At the revTPSS level, titanium vanadium oxide (TiVO₄) in Pmn2₁ (remark: doubtful: it includes the strain energy of another functional's geometry) shows a formation energy of -2.56 eV per atom.